{"formula": "Mg2Cd2STe3", "sg": "P1", "case": "Bi substituting for Te (next to 3 Cd and 1 Mg), 1 in 12", "xc": "rVV10", "remark": "doubtful", "net spin moment of the cell [μB]": 0.499, "largest spin moment on one atom [μB]": 0.118}
{"formula": "MgGa2SnN4", "sg": "I-42m", "case": "V substituting for Sn, 1 in 4", "xc": "TM", "remark": "doubtful", "net spin moment of the cell [μB]": 0.926}
{"formula": "RaBiO2I", "sg": "Cmcm", "case": "Se(I), 1 out of 8", "xc": "r²SCAN", "net spin moment of the cell [μB]": 1}
{"formula": "Ca2Al2O5", "sg": "Ima2", "case": "W substituting for Al (4-fold site), 1 in 8", "xc": "GGA-PBEsol", "net spin moment of the cell [μB]": 1}
{"formula": "hexagonal LaBr3", "sg": "P63/m", "case": "S substituting for Br, 1 in 18", "xc": "LDA", "net spin moment of the cell [μB]": 1, "largest spin moment on one atom [μB]": 0.778}
{"formula": "Cu2Te2O5Cl2", "sg": "P-4", "case": "S(Cl), S doping level: 25%", "xc": "LDA+U", "remark": "not the ground state", "net spin moment of the cell [μB]": 3, "largest spin moment on one atom [μB]": 0.629}
{"formula": "Cu2NiSnO4", "sg": "P2/m", "case": "Mg(Cu) (site 1 of 2), 1 out of 8", "xc": "BEEF-vdW", "remark": "doubtful: the moment doesn't fit the electron count, so bands are partly filled on this k-mesh", "net spin moment of the cell [μB]": 7.722, "largest spin moment on one atom [μB]": 1.516}
{"formula": "Mg2Cd3S4Te", "sg": "R3m", "case": "neutral V(Mg) (next to 1 S and 3 Te), 40-site supercell", "xc": "r2SCAN+D3(BJ)-ATM", "remark": "doubtful", "net spin moment of the cell [μB]": 0.222, "largest spin moment on one atom [μB]": 0.053}
{"formula": "Zn3S2Se", "sg": "Cmc21", "case": "In substituting for Zn (site 3 of 3), 8.33% In", "xc": "CAM-B3LYP", "remark": "doubtful", "net spin moment of the cell [μB]": 0.000, "largest spin moment on one atom [μB]": 0.000}
{"formula": "Sc2V2O7", "sg": "C2/m", "case": "S(O) (2-fold site), S doping level: 3.57%", "xc": "r²SCAN", "net spin moment of the cell [μB]": 8, "largest spin moment on one atom [μB]": 1.088}
{"formula": "BeGePAs", "sg": "I2_12_12_1", "case": "neutral V(P), 64-site supercell", "xc": "LDA", "remark": "doubtful", "net spin moment of the cell [μB]": 0.494, "largest spin moment on one atom [μB]": 0.040}
{"formula": "ordered Cd0.5Zn0.5O", "sg": "Pna2_1", "case": "Ag(Cd), 1 out of 8", "xc": "LDA", "net spin moment of the cell [μB]": 1, "largest spin moment on one atom [μB]": 0.275}
{"formula": "Mg2VI6", "sg": "P-1", "case": "Br substituting for I (next to 3 Mg), 1 in 24", "xc": "r2SCAN+D3(BJ)-ATM", "net spin moment of the cell [μB]": 12, "largest spin moment on one atom [μB]": 2.794}
{"formula": "In2Al6P5As3", "sg": "P3m1", "case": "neutral V(P) (site 1 of 5), 48-site supercell", "xc": "r2SCAN+rVV10", "remark": "doubtful", "net spin moment of the cell [μB]": 1}
{"formula": "BaLa2Te4", "sg": "Cmcm", "case": "Bi(Te) (next to 2 Ba and 2 La), 1 out of 16", "xc": "optB86b-vdW", "net spin moment of the cell [μB]": 1.001, "largest spin moment on one atom [μB]": 0.431}
{"formula": "InGa2Al5N8", "sg": "Pmm2", "case": "neutral V(N) (site 2 of 6), 32-site supercell", "xc": "GGA-PBEsol", "remark": "doubtful", "net spin moment of the cell [μB]": 0.162, "largest spin moment on one atom [μB]": 0.023}
{"formula": "SrCaCu2F8", "sg": "I-4", "case": "Ga(Cu) (site 2 of 2), 1 out of 8", "xc": "GGA-PBEsol", "net spin moment of the cell [μB]": 6, "largest spin moment on one atom [μB]": 0.672}
{"formula": "Al7P6As", "sg": "Imm2", "case": "neutral V(Al) (site 2 of 4), 28-site supercell", "xc": "PBEsol+D3(BJ)", "remark": "doubtful: the moment doesn't fit the electron count, so bands are partly filled on this k-mesh", "net spin moment of the cell [μB]": 1.15, "largest spin moment on one atom [μB]": 0.140}
{"formula": "Sr4RuGaO8", "sg": "Cmmm", "case": "neutral V(Sr) (site 2 of 2), 28-site supercell", "xc": "r²SCAN", "remark": "not the ground state", "net spin moment of the cell [μB]": 4, "largest spin moment on one atom [μB]": 1.331}
{"formula": "KCr3S5", "sg": "C2/m", "case": "neutral V(S) (site 4 of 5), 36-site supercell", "xc": "AM05", "remark": "not the ground state; doubtful: the moment doesn't fit the electron count, so bands are partly filled on this k-mesh", "net spin moment of the cell [μB]": 37.88, "largest spin moment on one atom [μB]": 3.437}
{"formula": "Cs2Fe2TeI7", "sg": "P1", "case": "distant pair", "xc": "r²SCAN", "remark": "not the ground state", "net spin moment of the cell [μB]": 18, "largest spin moment on one atom [μB]": 3.605}
{"formula": "RuRhNi2Al4", "sg": "P4/mmm", "case": "Co(Ru), 1 out of 4", "xc": "optB86b-vdW", "remark": "doubtful", "net spin moment of the cell [μB]": 1.076}
{"formula": "Ba3ZnN2O", "sg": "P4/mmm", "case": "Ge substituting for N, 1 in 8", "xc": "LDA", "remark": "doubtful: the moment doesn't fit the electron count, so bands are partly filled on this k-mesh", "net spin moment of the cell [μB]": 0.559, "largest spin moment on one atom [μB]": 0.235}
{"formula": "strontium molybdate", "sg": "P2_1/c", "case": "vanadium incorporated on the Mo sublattice, 1 out of 4", "xc": "MS-B86bl", "net spin moment of the cell [μB]": 1, "largest spin moment on one atom [μB]": 0.651}
{"formula": "SrAl2As2", "sg": "P6_3/mmc", "case": "neutral V(As), 40-site supercell", "xc": "GGA-PBEsol", "remark": "doubtful: the moment doesn't fit the electron count, so bands are partly filled on this k-mesh", "net spin moment of the cell [μB]": 0.556, "largest spin moment on one atom [μB]": 0.041}
{"formula": "NaGdS2", "sg": "R-3m", "case": "neutral Na interstitial, 28-atom cell", "xc": "HSE12", "net spin moment of the cell [μB]": 50, "largest spin moment on one atom [μB]": 6.931}
{"formula": "zinc-blende cadmium(II) sulfide", "case": "Ni(Cd), 1 out of 16", "xc": "r²SCAN", "net spin moment of the cell [μB]": 1.998, "largest spin moment on one atom [μB]": 1.359}
{"formula": "germanium(IV) sulfide", "sg": "Fdd2", "case": "Ir(Ge) (site 1 of 2), Ir doping level: 8.33%", "xc": "r2SCAN+D3(BJ)", "net spin moment of the cell [μB]": 1, "largest spin moment on one atom [μB]": 0.386}
{"formula": "Ba5Ta4O15", "sg": "P-3m1", "case": "As substituting for O (site 3 of 3), 1 in 15", "xc": "LAK", "remark": "doubtful", "net spin moment of the cell [μB]": 0.500, "largest spin moment on one atom [μB]": 0.197}
{"formula": "CsO4Br", "sg": "I4_1/amd", "case": "neutral V(Br), 24-site supercell", "xc": "r2SCAN+SOC", "remark": "doubtful: the run may have ended in a false, metastable or unconverged electronic or spin state", "net spin moment of the cell [μB]": 3, "largest spin moment on one atom [μB]": 0.627}
{"formula": "chalcopyrite AgInSe2", "sg": "I-42d", "case": "As substituting for Se, 1 in 20", "xc": "GGA-PBEsol", "remark": "doubtful", "net spin moment of the cell [μB]": 0.292, "largest spin moment on one atom [μB]": 0.053}
{"formula": "CaTlI3", "case": "Cd(Tl) in a sheet, 1 out of 6", "xc": "LDA", "net spin moment of the cell [μB]": 1, "largest spin moment on one atom [μB]": 0.574}